Simulation summary

Within GGA-PBEsol, orthorhombic Mo2Pt3Re [Pmma] is found to have a density of 18.04 g/cm³, an energy above competing phases of 74 meV/atom and a states at Fermi level of 0.75 per eV per atom.
Within r²SCAN, orthorhombic AuIn3NaSn [Cmcm] is found to have a shear modulus of 17 GPa and a Young's modulus of 46 GPa.
Within r²SCAN+rVV10, pure-silica chabazite (O2Si) [R-3m] is found to have a theoretical band gap of 6.47 eV. Experiment gives O2Si (phase not stated) a band gap of 8.8 eV (approximate value).
Ba2ScPaO6 [Fm-3m] was studied in r²SCAN, where its density equals 6.85 g/cm³, its energy above competing phases equals 5 meV/atom and its cohesive energy equals 6.78 eV/atom.